| crystal | symmetry | functional | result |
|---|---|---|---|
| cubic perovskite SrTaO3 | Pm-3m | DFT-HSE06 | theoretical band gap 0.0 eV |
| MnSrO₂ | Cmcm | r2SCAN+rVV10 | largest atomic moment 3.15 μB; magnetisation 0.00 T; size of the spin polarisation at Fermi level 0.0 %; lead of parallel spins over the best other order -42 meV per magnetic atom |